DFT results

Q: What does GGA-PBEsol give for monoclinic InAl2GaBAs5 (No. 8)?
A: The volume is 21.6 Å³/atom.